Calculated properties

Formula; Symmetry; Case; Functional; Remark; Result
ditantalum silicide; No. 140; freestanding (101) thin film (t = 1.76 nm), 27 atomic planes, Ta termination top and bottom, bulk-truncated d12(Ta–Si) = 0.34 Å, 300 K, I ∥ [010]; DFT-r2SCAN; not checked against measurements; "ballistic conductance per unit width at E − EF = -0.2 eV 5.02 G₀/nm; ballistic conductance per unit width at E − EF = -0.1 eV 4.71 G₀/nm; ballistic conductance per unit width at E − EF = +0.1 eV 4.10 G₀/nm; ballistic conductance per unit width at E − EF = +0.2 eV 4.74 G₀/nm"
the reaction RuCl4* + H* → RuCl3* + HCl* on Ru(0001) precovered with 11.8 H per nm²; -; 1.02 nm² cell; rev-vdW-DF2; "this method missed its lab check on clean surfaces' barriers; the barrier may be too high, as the path starts above the reactants' lowest state; the barrier may be too low, as DFT didn't follow the whole path; DFT didn't follow the whole path"; activation barrier with respect to the separately adsorbed reactants 2.25 eV
zinc-blende indium monophosphide; No. 216; Ge_{P}, total spin moment of 1 μB in the 0 charge state and 0 μB in the -1 charge state; DD-r2SCAN; such values missed their lab check; "vertical emission energy for radiative capture of an electron by the defect in charge state 0 0.97 eV; E_opt (vertical), hole photoionization to the valence band from charge 0 0.51 eV"
gas-phase protolysis TiH2CpCl + H2 → TiH3Cp + HCl; -; -; collision-limit rate theory on ωB97M-V//ωB97X-D3(BJ); "this method missed its lab check on rates; no saddle was found, and the real rate may be far lower"; "log₁₀ of the upper-bound fraction of reactive collisions at 100 °C (infinite-pressure limit) -26.8; log₁₀ of the upper-bound fraction of reactive collisions at 200 °C (infinite-pressure limit) -20.9; log₁₀ of the upper-bound fraction of reactive collisions at 300 °C (infinite-pressure limit) -17.1; log₁₀ of the upper-bound fraction of reactive collisions at 400 °C (infinite-pressure limit) -14.4"
clean bixbyite In₂O₃(111); -; ligand transfer O* + MoF6 → O-MoF5* + F*, which hands F to a top In atom (originally bonded to 5 O), A = 1.78 nm² per surface cell; r2SCAN+rVV10; the ligand ends on another atom; ZPE correction to the reaction energy (separated reactants → product) 0.02 eV
reaction Ru(EtCp)2* → Ru(cyclo[C(CHCH3)CHCHCHCH])(EtCp)* + H* on Al-terminated RuAl(100) precovered with 2.5 CH3 per nm²; -; lateral cell area: 1.61 nm²; RPBE//rev-vdW-DF2; the reactant is unbound in this method, so this means little; energy barrier for the surface reaction from the adsorbed initial state 1.64 eV
reconstructed variant of F-bearing amorphous SiO₂; -; one impact of a neutral 5 eV F atom, incidence: normal, impact parameters: 0.56 Å (F, 1.4 Å deep) and 0.92 Å (Si, 2.3 Å deep), slab temperature: 0 K, depth origin: topmost host atom, positive downward; r2SCAN molecular dynamics; "one trajectory, not a mean; a learned potential made the glass"; "projectile depth at 88.6 fs 1.11 Å; projectile depth at 112.6 fs 1.31 Å; projectile depth at 154.5 fs 0.98 Å; projectile depth at 196.5 fs 1.13 Å"
hafnium(IV) oxide; -; primary Hf recoil, monoclinic P2_1/c baddeleyite structure with a < b < c and β = 99°, CN = 7 (O), 192-atom cell, 0 K, knock-on direction [-0.66 0.46 -1], 10° off aiming at a bonded neighbour, line of flight 0.4 Å from the O atom 2.2 Å in front, one MD trajectory after a 61.6 eV recoil; r2SCAN molecular dynamics; -; displacement of the primary knock-on atom from its lattice site at 1043.43 fs 4.99 Å
bare W(110); -; Zn atom (bonded to 4 W of the surface) of the adsorbed product of the step ZnEt* → Zn* + Et* (earlier: ZnEt2 dissociates at its bond to Et), coverage 0.88 per nm²; r2SCAN ΔSCF on r2SCAN+rVV10 geometries; "its lab check passed, but had no case like this; its calibration, in a metal, may not carry over; the product may have lower forms"; Zn 2p3/2 binding energy (referenced to the Fermi level, calibrated to one measured line) 1021.03 eV
the reaction Cu(P(CH3)3)(acac)* → Cu(CH3C(O)CHC(CH2)O)(P(CH3)3)* + H* on Al-terminated θ-CuAl2(001) precovered with 15.9 Al per nm²; -; 1.83 nm² cell, acac: acetylacetonate; RPBE//rev-vdW-DF2; the surface itself rearranges; transition-state energy referenced to the vapour-phase reactant 0.35 eV
O on the N site near the interface of SiO₂ on Si₃N₄; -; distance to interface 2 = 2.4 Å, in a-Si₃N₄, Si coordination number 3; TASK; "one site in one model; shallow levels aren't counted"; equilibrium charge state over the entire bandgap of amorphous Si₃N₄ 1 e
wurtzite zinc monoxide; No. 186; Au_{Zn}, total spin moment of 1 μB in the +2 charge state and 0 μB in the +1 charge state; HISS; this method missed its lab check; "trap level Et − Ev (2+/1+) 0.43 eV; trap depth Ec − Et (2+/1+) 3.03 eV"
the reaction Al(dmap)(CH3)2* → Al(dmap)(CH3)* + CH3* on Al-terminated NiAl(100); -; dmap: 1-dimethylamino-2-propoxide; r2SCAN+rVV10//rev-vdW-DF2; "the same calculation in rev-vdW-DF2 missed its lab check; no saddle, as the path falls straight to the products"; "Ea along the proposed path (from the adsorbed reactant) 0.01 eV; energy of the highest point on the proposed path relative to the gas-phase reactant -2.45 eV"
bilayer of a-ZrO₂ on top of a-Al₂O₃; -; "Al atom (bonded to 5 O at 1.83 to 2.03 Å; 1.8 Å from the defect's centre; 1.7 Å into the amorphous Al2O3 from the interface) at an O vacancy (charge +2; 0.1 Å into the amorphous Al2O3 from the interface) in a stack"; PBEsol ΔSCF on HSE06 geometries; "atoms' shifts narrowly missed their lab check; one small model of the interface; includes a wider rearrangement of the stack; atoms move off their sites; the defect has rebonded away from its first site; the frozen core made Al's shifts 12% off in test molecules"; "Al 2p BE shift (reference: mean peak position inside the amorphous Al₂O₃, defect absent) 0.67 eV; initial-state contribution to the Al 2p core-level shift relative to the mean line position inside defect-free amorphous Al₂O₃ 0.90 eV; final-state contribution to the Al 2p core-level shift relative to the mean line inside defect-free amorphous Al₂O₃ -0.23 eV"
gas-phase CH₃CH₂I activation by Pt(CH₃)₂(CO) through oxidative addition to yield Pt(C₂H₅)(CH₃)₂I(CO); -; -; ωB97M-V//ωB97X-D3(BJ); -; "Eckart tunneling coefficient of the highest-lying transition state at 100 °C 1.1; Eckart tunneling coefficient of the highest-lying transition state at 200 °C 1; Eckart tunneling coefficient of the highest-lying transition state at 300 °C 1; Eckart tunneling coefficient of the highest-lying transition state at 400 °C 1"
Zn₄SeS₃; No. 215; Ge_{Se}, atomically ordered alloy; DD-RSH-CAM; -; emission bandwidth at 300 K for electron capture by a center of charge +1 0.44 eV